Calculated properties

Crystal; Symmetry; System; Theory; Remark; Result
NiPt; C2/m; (001) surface, top layer Ni, then Pt; DFT (r2SCAN); -; work function 4.66 eV
Rb4Mg3H10; Cmce; (110) surface, top layer Rb, then MgH2, from the bulk band edges; hybrid DFT (HSE06); -; valence band maximum below the vacuum level 4.96 eV
FeCuSb; P4/nmm; (100) surface, ending in FeCuSb over FeCuSb; DFT (r2SCAN); -; directionally averaged tensile surface stress 1.0 N/m
m-ZrO2; -; Ta–Al defect pair (Ta_Zr–Al_Zr); hybrid DFT (HSE06); shallow levels aren't counted; q_min (most negative stable charge) -1 e
K2Ca6Si4O15; P2/c; Si vacancy, Wyckoff position 4g (0.22, 0.21, 0.24), chemical potential limit giving the lowest defect formation energy; r2SCAN with HSE06 band edges; -; formation energy with the Fermi level at midgap 2.59 eV
MgHfN2; I41/amd; C on N's site, in the growth that favours it most; r2SCAN with HSE06 band edges; -; "charge-state +3 formation energy (E_F at the VB maximum) 1.57 eV; charge-state +2 formation energy (E_F at the VB maximum) 2.23 eV; charge-state +1 formation energy (E_F at the VB maximum) 2.00 eV; charge-state 0 formation energy (E_F at the VB maximum) 2.00 eV; charge-state -1 formation energy (E_F at the VB maximum) 2.65 eV"
Ba2GaGeN; P21/m; Er replacing Ba, Wyckoff site 2e at 0.2, 0.25, 0.96, growth conditions giving the lowest defect formation energy; r2SCAN+rVV10 with HSE06 band edges; -; formation energy with the Fermi level at midgap 1.22 eV
(Ag0.625Cu0.375)2CdGeS4; Pmn21; chemically disordered alloy; hybrid DFT (HSE06); -; calculated bandgap energy 1.62 eV
Ba3SrBiO6; R-3; (10-11) surface, top layer a half-occupied layer of Bi, then O and BaO, from the bulk band edges; hybrid DFT (HSE06); -; valence band maximum below the vacuum level 3.30 eV
kesterite-type Cu2ZnSnS4; -; Cu antisite on the Zn site; DD-RSH-CAM; -; "(0/1-) level relative to the valence band maximum 0.94 eV; (0/1-) level's depth below the conduction band minimum 0.80 eV"
Ta9VO25; I-4; O vacancy, Wyckoff position 8g (0.18, 0.78, 0.01), chemical potential limit giving the lowest defect formation energy; r2SCAN with HSE06 band edges; further charges may be stable; "charge-state +2 formation energy (E_F at the VB maximum) -4.32 eV; charge-state +1 formation energy (E_F at the VB maximum) -1.21 eV"
alpha-quartz SiO2; P3221; Na at an interstitial site; DFT (r2SCAN); the host may rearrange around Na_i(-1); (1+/1-) level relative to the valence band maximum 5.89 eV